CsNdS<sub>2</sub> (P6<sub>3</sub>/mmc) by r2SCAN+rVV10 → elastic shear modulus 25 GPa, E-modulus 63 GPa
GdRu<sub>4</sub>Sn<sub>4</sub>Sb<sub>2</sub> (001) (I-42m) by r2SCAN meta-GGA → work function Φ 4.80 eV
LaBiOS<sub>2</sub> (P4/nmm) by r2SCAN+D4 → exfoliation energy per unit area 32.7 meV/Å^2, E<sub>exf</sub> (no vdW term) 19.3 meV/Å^2
TiGe (Pnma), spin polarization neglected by r2SCAN meta-GGA → formation energy per atom -0.63 eV atom⁻¹
Pb<sub>4</sub>Ti<sub>3</sub>TeO<sub>13</sub> (R3m) by r2SCANh → formation energy per atom -2.18 eV atom⁻¹
Mn<sub>8</sub>Si (001) (Fmm2) by r2SCAN meta-GGA → ΔE_H* (r2SCAN) -0.57 eV, ΔE_O* (r2SCAN) -1.66 eV, E<sub>ads</sub>(H) − E<sub>ads</sub>(O) (r2SCAN) 1.09 eV
In<sub>3</sub>AlAs<sub>4</sub> (P-43m) by HSE06+D3 → mean atomic volume 25.9 Å³ per atom
Pb2SiO6 (C2/c) by r2SCAN meta-GGA → bulk modulus 43 GPa